With r2SCAN, we obtain for the (110) surface of Pb4Se3Te (space group P4/mmm) (12.4 Å film) a surface energy of 0.17 J/m². Calculations on the (101) surface of Ti5Rh4Pt (space group P4/mmm) (5.7 Å film) with r²SCAN+SOC (remark: doubtful: it includes the strain energy of another functional's geometry) yield a surface energy of 2.29 J/m². With PBEsol, we obtain for the (101) surface plane of ZrRh₅Al₄ (space group P4/mmm, No. 123) (8.7-Å-thick slab) a surface energy of 2.66 J/m². Calculations on the (10-10) surface plane of Y₃CuAl₃Si₂ (space group P-62m, No. 189) (11.9-Å-thick slab) with LDA (remark: doubtful: it includes the strain energy of another functional's geometry) yield a surface energy of 1.45 J/m².